DFT results

* Pb₇Se₆Te in R3m: PBEsol volume 37 Å³ per atom
* C₂₀H₁₆Br₄FeS₈Se₈ in P1̄, [010] axis strained uniaxially by -1%: SOGGA magnetic moment 0.1 Bohr magnetons per atom
* Y₃Sc₂SiTe₅ in C2/m, biaxial ε∥ = -1.6%, (010) plane: PBEsol mean density of states in a window of roughly ±0.4 eV centred on EF 0.276 states/eV per atom, total energy per atom referenced to zero strain 6.628 meV atom⁻¹, half-trace of the in-plane stress tensor (compression negative) -2.463 GPa
* In₄GeSb₂Se in I4̄2m: PBEsol (remark: without LO-TO splitting) highest-frequency Γ mode without LO–TO splitting 217 cm^-1
* BaLa₂SnO₆ in R3̄: LDA lowest optical phonon frequency at Γ (imaginary shown as negative) 79.78 cm^-1
* Cs2TlBiCl6 in Fm-3m: PET-OMAD-S+D3(BJ) (machine-learned potential) Voigt–Reuss–Hill shear modulus 5.22 GPa, isotropic Young's modulus in the Voigt–Reuss–Hill (VRH) scheme 14.47 GPa, c11 53.25 GPa, c12 5.31 GPa, c44 0.38 GPa, Hill-averaged Poisson ratio 0.387
* K₄PdP₂ in R3̄m: PET-OMat-S (machine-learned potential) E_f -0.3 eV atom⁻¹
* LiAg₂Cl₃ in Cmmm: HSE06 (remark: doubtful: it includes the strain energy of another functional's geometry) E − E(I4/mmm ordering) 0.320 meV atom⁻¹
* 1T-TiTe₂ in P3̄m1, (112̄0) plane strained biaxially by -3%, remaining dimensions unchanged: HSE06+D3(BJ) mean density of states in a window of roughly ±0.2 eV centred on EF 0.308 states/eV per atom, average band velocity magnitude at EF 5.932 10⁵ m/s, total energy per atom referenced to zero strain 17.19 meV atom⁻¹, half-trace of the in-plane stress tensor (compression negative) -4.252 GPa
* Fe₅Pt₄Ni in Pmmm: LDA mean density of states in a window of roughly ±0.2 eV centred on EF 0.720 states/eV per atom, spin polarisation in the vicinity of the Fermi level -24.35 %, Voigt–Reuss–Hill shear modulus 114.4 GPa, isotropic Young's modulus in the Voigt–Reuss–Hill (VRH) scheme 297.9 GPa, maximum site-projected spin moment 2.752 Bohr magnetons, local orbital moment on the most magnetic species 0.068 Bohr magnetons
* C₃₂H₂₂O₂ in P2₁/c, at 2 GPa: r²SCAN+D3(BJ) me* 1.21 m₀
* In₅P₂Bi₂Sb in C2: r2SCAN volume 32 Å³ per atom
* Pt5Cu in P-62m: PBEsol mean density of states in a window of roughly ±0.2 eV centred on EF 1.587 states/eV per atom, E − E(Cmmm) 88.99 meV atom⁻¹
* Ag₂PdSn in P2₁/m, +4.5% [010]/[100] shear strain: r2SCAN mean nearest-neighbour (NN) spacing 2.799 angstrom, shortest Pd nearest-neighbour distance 2.748 angstrom, maximum first-shell Pd–neighbour separation r_max 3.086 angstrom
* Li₂HgGeS₃Se in P1, ordered P1 structure with 50% unlike-atom pairs: SevenNet-0 (machine-learned potential) volume 23 Å³ per atom
* Ta₄W₅ in C2/m: PET-OMat-S (machine-learned potential) Voigt–Reuss–Hill shear modulus 85.49 GPa, isotropic Young's modulus in the Voigt–Reuss–Hill (VRH) scheme 229.5 GPa, Hill-averaged Poisson ratio 0.343, longitudinal sound velocity vl (polycrystalline) 4.473 km s⁻¹, shear sound speed (polycrystalline) 2.189 km s⁻¹, elastic Debye temperature θD 284.7 K